| Crystal | Space group | System | Theory | Result |
|---|---|---|---|---|
| MgPbO2 | - | atomically thin sheet | HSE06@PBE | calculated lowest direct bandgap 3.155 eV |
| Cd2STe | P3m1 | +3% biaxial strain in the (0001) plane | GGA-PBEsol | strain energy per atom 12.19 meV atom⁻¹; average in-plane stress (σ_xx + σ_yy)/2 (tensile > 0) 2.172 GPa |